Calculations on an O atom (bonded to 3 In; 3.30 Å from the defect) at an O vacancy (charge 0; the missing O was bonded to 3 In and 1 Zn; nearest metals Zn at 1.6 Å, In at 1.6 Å, In at 2.3 Å, In at 2.5 Å and Ga at 3.6 Å) in glassy InGaZnO₄ with r2SCAN (remark: not checked against measurements; a learned potential made the glass; with the core hole its sign may differ) yield an initial-state ΔBE(O 1s) vs. the O mean in the defect-free film of -0.68 eV and an O 1s BE shift (initial state only, same atom, defective minus pristine) of 0.04 eV.